Calculated properties

formula	symmetry	system	functional	remark	electron affinity (EA) [eV]	measured
PbI₂ (lead diiodide)	-	Tl on the Pb site in a sheet, 1 out of 12	hybrid DFT (HSE06)	-	5.7	-
Cs3BrI2	Cmmm	(100) surface, 9.4 Å film	PBE+D3(BJ)	-	0.9	-
2H ε-gallium(II) selenide	-	freestanding sheet, thickness of 2 layers	optB86b-vdW	-	4.2	GaSe (phase not stated): electron affinity = 3.35 eV
PtS2	P-3m1	sheet, 4 layers	PBE+D3(BJ)	-	4.9	-
ZnO	F-43m	(110) surface, 8.1 Å film	DFT (r2SCAN)	-	4.5	ZnO (P63mc): electron affinity = 4.2 eV (approximate value)
CaI2	Pnnm	(001) surface, 13.7 Å film	PBEsol+D3(BJ)	-	2.3	-
orthorhombic RbYCdAs₂(010) surface	Cmc2₁, No. 36	d_slab = 7.5 Å	DFT (PBE)	-	2.9	-
trigonal HgMg₃S₂Se₂(11-20) surface	P3m1, No. 156	d_slab = 8.3 Å	DFT (PBEsol)	-	4.1	-
2H-silicon carbide(11-20) surface	P6₃mc, No. 186	hydrogen-terminated film, 4.6 Å thick	HSE06@PBE	-	1.4	-
alpha-PbO	P4/nmm	sheet, 2 layers	HSE06@PBE	-	2.0	-
β-gallium(II) sulfide	P6₃/mmc, No. 194	freestanding sheet, thickness of 2 layers	vdW-DF2	-	5.0	-
HfSnSe4	-	sheet	LAK	-	6.1	-
tetragonal barium peroxide(001) surface	I4/mmm, No. 139	d_slab = 6.8 Å	LAK	-	1.6	-
hexagonal CsCaBr₃ (caesium calcium bromide)	P6₃/mmc, No. 194	(10-10)-oriented surface, d_slab = 13.4 Å	DFT (PBEsol)	-	1.9	-
stishovite (silicon dioxide)	P4₂/mnm, No. 136	(001)-oriented surface, d_slab = 8.1 Å	DFT (r2SCAN)	-	3.7	SiO2 (amorphous): electron affinity = 0.9 eV (300 K, approximate)
tetragonal HfGeO₄ (hafnium germanate)	I4₁/a, No. 88	(001)-oriented surface, d_slab = 7.8 Å	DFT (PBEsol)	-	3.9	-
chalcopyrite copper gallium selenide(110) surface	-	d_slab = 8.0 Å	HSEsol	-	4.0	CuGaSe2 (I-42d): electron affinity = 4 eV
InGaS2	R3m	sheet, 3 layers	vdW-DF	doubtful	4.9	-
monoclinic NbVO₅(010) surface	Cm, No. 8	d_slab = 9.2 Å	DFT (PBE)	-	5.0	-
orthorhombic GeSc₂SeTe₃(010) surface	Imm2, No. 44	d_slab = 8.6 Å	DFT-LDA	-	4.4	-
SnPtSe4	Imma	(110) surface, 10.9 Å film	HSE06@PBE	-	5.1	-
rhombohedral BiSbTe₃	R3m, No. 160	freestanding sheet, thickness of 2 layers	r2SCAN+rVV10	doubtful	4.4	-
wolframite-type scandium tantalate(001) surface	-	d_slab = 7.7 Å	DFT (PBE)	-	3.5	-
rhombohedral GaAlO₃(0001) surface	R-3, No. 148	d_slab = 13.4 Å	PBE+D3	-	3.1	-
monoclinic CdHgBr₄	C2/m, No. 12	freestanding sheet, layer number N = 1	HSE06@PBE	-	4.5	-
tetragonal CdCl₂ (cadmium(II) chloride)	P-4m2, No. 115	freestanding sheet, layer number N = 1	DFT-LDA	-	4.1	-
Pb3Sn2SSe4	R3m	(11-20) surface, 8.5 Å film	DFT-LDA	-	3.8	-
CdHgTe2	R3m	(11-20) surface, 6.9 Å film	PBE+D3(BJ)	-	3.6	-
Ga2PSb	P3m1	(11-20) surface, 6.1 Å film	DFT (PBEsol)	-	4.7	-
monoclinic HfZrS₃Se	Pm, No. 6	freestanding sheet, layer number N = 1	PBE0@PBE	-	4.5	-
rock-salt BaTe	Fm-3m	(110) surface, 4.9 Å film	DFT (PBEsol)	-	2.2	BaTe (cubic, Fm-3m): electron affinity = 1.43 eV (298 K)
Rb₂S (rubidium sulphide)	-	(111)-oriented slab, with a thickness of about 9 Å	WC	-	0.3	-